Calculated properties

Within r2SCAN meta-GGA, Au4Ca3Pd2 (space group C2/m) is found to have a width of the hyperbolic region of 0.00 eV and a mean imaginary dielectric constant ε₂ due to interband transitions at wavelengths of 800 to 2500 nm of 29. Cr2O6Ta (space group P-31m) was studied in r2SCAN+U, where its width of the hyperbolic region equals 0.00 eV and its mean imaginary dielectric constant ε₂ due to interband transitions at wavelengths of 800 to 2500 nm equals 3.5. Ca2Cu9La (space group R-3m) was studied in r2SCAN meta-GGA, where its width of the hyperbolic region equals 0.00 eV and its mean imaginary dielectric constant ε₂ due to interband transitions at wavelengths of 800 to 2500 nm equals 51. Within r2SCAN meta-GGA, Ag5Ba2In5 (space group Pmmm) is found to have a width of the hyperbolic region of 0.00 eV and a mean imaginary dielectric constant ε₂ due to interband transitions at wavelengths of 800 to 2500 nm of 41.